We ran GGA-PBE on a sheet of Cr3CoS4Br4 (+1.2% uniaxial strain along a shortest lattice vector) and found that its net magnetization is 0.8 μ_B/atom.
When MnFePtNi9 in P4mm (+1.5% shear, axes [001] and [110]) is calculated with GGA-PBEsol, the net magnetization is 1.0 μ_B/atom.